Task: estimate the r2SCAN+rVV10 result for hexagonal europium trichloride.
Answer: net magnetization 1.5 μB per atom

Q: What does r²SCAN give for Cu2NaS2 (P4mm)?
A: The volume per atom is 19 Å^3/atom.